DFT results

Crystal  Space group  Functional  Remark  Formation energy [eV atom⁻¹]
tetragonal NiMo2W  I4/mmm  PET-OMat-S (machine-learned potential)  -  0.19
hexagonal Hf4AsSnN2  P-6m2  LDA  doubtful: it includes the strain energy of another functional's geometry  -1.40